Computed values

[Ziman's formula (on r2SCAN's electron-phonon coupling, with PBEsol's spin-orbit correction)] TaTeS (space group P21/m): temperature coefficient of the phonon-limited resistivity at 300 K = 0.352 % per K
[Ziman's formula (on r2SCAN's electron-phonon coupling, with PBEsol's spin-orbit correction)] Sc4Bi3Se (space group R-3m), spin-orbit: if heavy: temperature coefficient of the phonon-limited resistivity at 300 K = 0.359 % per K
[Ziman's formula (on r2SCAN's electron-phonon coupling, with PBEsol's spin-orbit correction)] HfZr2C2 (space group C2/c): temperature coefficient of the phonon-limited resistivity at 300 K = 0.442 % per K
[Ziman's formula (on r2SCAN's electron-phonon coupling, with PBEsol's spin-orbit correction)] HfTaN (space group P3m1): temperature coefficient of the phonon-limited resistivity at 300 K = 0.415 % per K
[Ziman's formula (on r2SCAN's electron-phonon coupling, with PBEsol's spin-orbit correction)] Zr2PbC MAX phase, spin-orbit: if heavy: temperature coefficient of the phonon-limited resistivity at 300 K = 0.380 % per K
[Ziman's formula (on r2SCAN's electron-phonon coupling, with PBEsol's spin-orbit correction)] Sc3MgIr2 (space group P4/mmm): temperature coefficient of the phonon-limited resistivity at 300 K = 0.369 % per K
[Ziman's formula (on r2SCAN's electron-phonon coupling, with PBEsol's spin-orbit correction)] W2C (space group P-31m): temperature coefficient of the phonon-limited resistivity at 300 K = 0.377 % per K
[Ziman's formula (on r2SCAN's electron-phonon coupling, with PBEsol's spin-orbit correction)] ScPd5Sb (space group P4/mmm): temperature coefficient of the phonon-limited resistivity at 300 K = 0.352 % per K